Formula & Case & Theory & Remark & net W GPC at 400 °C [atoms/nm²] \\
\hline
thermal ALD of W on W(110) from WO2Cl2, then HCHO & doses: 10 Pa for 2 s then 100 Pa for 10 s, with 5 s purges & a mean-field microkinetic model on optB88-vdW//rev-vdW-DF2 (worse than guessing on published processes) & this model missed its lab check; saturation is unsure, as dense layers rebuild the surface; no growth of W; that may be false, as this functional puts deposition too far uphill & 0.00 \\